Calculated properties

1. InAlAs (In fraction 0.25)/AlAs heterojunction grown on In₀.₇₅Ga₀.₂₅P(001): HSE06 + spin-orbit coupling electron barrier from the first layer into the second -0.195 eV, hole barrier from the first layer into the second 0.0897 eV, calculated first layer's gap 1.93 eV, calculated second layer's gap 1.82 eV